* Cl<sub>3</sub>Tc in C2/m, 2D sheet, 2-layer: HSE06+D3(BJ) (remark: doubtful) calculated minimum direct band gap 1.087 eV
* Cl<sub>6</sub>Na<sub>2</sub>Pd in R-3, 2D sheet, 4-layer: rVV10 calculated minimum direct band gap 1.419 eV
* KAuCdS2 in P2/c, (010) surface, 10.7 Å film: DFT-HSE06 calculated minimum direct band gap 3.254 eV
* CsFS<sub>2</sub>Th in P2<sub>1</sub>/m: v2-sregTM calculated minimum direct band gap 3.165 eV
* K3Na2I5 in Immm: DFT-HSE06 calculated minimum direct band gap 4.665 eV
* CdSTe<sub>2</sub>Zn<sub>2</sub>(11-20) slab in P3m1, 4.2-Å-thick slab: DFT-HSE06 calculated minimum direct band gap 3.141 eV
* Cd<sub>3</sub>Mg<sub>2</sub>STe<sub>4</sub> in Cm: DFT-PBEsol calculated minimum direct band gap 1.172 eV
* Br<sub>2</sub>CdI<sub>2</sub>Pb in C2/m, 2D sheet, 4-layer: N12 calculated minimum direct band gap 2.571 eV
* BiSb<sub>2</sub>ScSe<sub>6</sub> in Cm, 2D sheet, 2-layer: HSE06+D3 calculated minimum direct band gap 1.157 eV, hole effective mass (harmonic mean over directions) 0.914 mₑ
* NaRhSe<sub>2</sub> in R-3m: DFT-r2SCAN calculated minimum direct band gap 1.051 eV
* As<sub>2</sub>LaLi<sub>3</sub>(10-10) slab in P-3m1, 14.9-Å-thick slab: DFT-r2SCAN calculated minimum direct band gap 0.830 eV
* GeK<sub>2</sub>MgS<sub>4</sub> in C2: rMS-RPBEl calculated minimum direct band gap 3.560 eV
* Ga<sub>3</sub>NP<sub>2</sub>(010) slab in Imm2, 21.9-Å-thick slab: r2SCAN+rVV10 calculated minimum direct band gap 0.694 eV
* Ag<sub>2</sub>MgS<sub>4</sub>Si(100) slab in I-42m, 13.7-Å-thick slab: HSEsol calculated minimum direct band gap 2.170 eV
* GeSi<sub>5</sub> in R32: DFT-PBEsol calculated minimum direct band gap 0.778 eV
* HfTi2SiC4 in P3m1, (11-20) surface, 5.0 Å film: r2SCAN+rVV10 calculated minimum direct band gap 0.653 eV
* SiSe2 in P-4m2, sheet, 2 layers: rVV10 calculated minimum direct band gap 0.943 eV
* Ag<sub>2</sub>BaHfSe<sub>4</sub> in I222: GW (G0W0@r2SCAN) calculated minimum direct band gap 2.168 eV
* MoS<sub>3</sub>SeW in Pmc2<sub>1</sub>, 2D sheet, layer count 1: DFT (LDA) calculated minimum direct band gap 1.799 eV
* Be<sub>3</sub>Cd<sub>2</sub>Se<sub>3</sub>Te<sub>3</sub>Zn(10-10) slab in P31m, 18.3-Å-thick slab: DFT-PBEsol calculated minimum direct band gap 1.526 eV
* CaO<sub>5</sub>TeZn(010) slab in C2/c, 9.2-Å-thick slab: HISS+SOC calculated minimum direct band gap 4.239 eV
* 2H-Te<sub>2</sub>W in P6<sub>3</sub>/mmc, 2D sheet, layer count 1: DFT-r2SCAN calculated minimum direct band gap 1.162 eV
* tetragonal BH<sub>4</sub>K(100) slab, 11.6-Å-thick slab: PBEsol+D3(BJ) calculated minimum direct band gap 5.755 eV
* I<sub>2</sub>Pb<sub>3</sub>S<sub>2</sub> in C2/m: DFT-r2SCAN calculated minimum direct band gap 1.795 eV
* Hg<sub>5</sub>S<sub>2</sub>Se<sub>2</sub>Te(100) slab in I-4m2, 8.7-Å-thick slab: DFT (LDA) calculated minimum direct band gap 0.473 eV
* Ag<sub>2</sub>Cl<sub>3</sub>Na in I4/mmm: HISS calculated minimum direct band gap 5.155 eV
* Pt5Se7Te3 in Cm, sheet, 1 layer: DFT-r2SCAN calculated minimum direct band gap 1.167 eV
* FeMnSnTa in F-43m: DFT-HSE06 calculated minimum direct band gap 2.018 eV
* Cl<sub>6</sub>RbV(010) slab in C2/m, 13.8-Å-thick slab: DFT-r2SCAN calculated minimum direct band gap 1.070 eV
* BCNa(11-20) slab in P6<sub>3</sub>/mmc, 8.4-Å-thick slab: r2SCAN+D3(BJ)-ATM calculated minimum direct band gap 1.489 eV
* CaRb<sub>2</sub>S<sub>4</sub>Zn<sub>2</sub>(010) slab in C2/m, 7.9-Å-thick slab: N12-SX calculated minimum direct band gap 2.528 eV
* GeSSe<sub>3</sub>Sn in Cm, 2D sheet, 2-layer: HSE06+D3(BJ) calculated minimum direct band gap 0.955 eV